DFT results

compound & symmetry & system & theory & theoretical band gap [eV] \\
\hline
HfPtNiGa & No. 187 & - & TM & 0.00 \\
La2Zn3Al & Cm & - & PBEsol & 0.00 \\
rock-salt TiC & Fm-3m & +2% uniaxial strain along [111] & r²SCAN & 0.00 \\
Ta2GaC MAX phase & P63/mmc & +2.4% uniaxial strain along [1-100], other dimensions held & HSE06 & 0.00 \\
RbAlIn2I6 & No. 146 & - & HSE06 & 2.65 \\
SrAs3 & No. 12 & - & vdW-DF2 & 0.25 \\
Cd2Sn2As2BiSb & No. 5 & under an applied pressure of 2 GPa & HSE06 & 0.18 \\
SiB & No. 160 & - & HSE06 & 0.00 \\
ScAg3As2O8 & C2/m & at 6 GPa & WC & 0.95 \\
PdZn3N & No. 221 & same cell size and shape as PdCu3N & LDA & 0.00 \\
Na4ZnAsP & No. 160 & - & HSE06 & 1.34 \\
W2GaC & P63/mmc & at 4.5 GPa & PBEsol & 0.00 \\
HfZrCN & No. 160 & - & r²SCAN+SOC & 0.00 \\
NaLiMgS2 & No. 119 & - & HSE06 & 3.53 \\
GeHfO3 & No. 160 & - & HSE06 & 4.73 \\
NbS & P-6m2 & - & N12-SX & 0.00 \\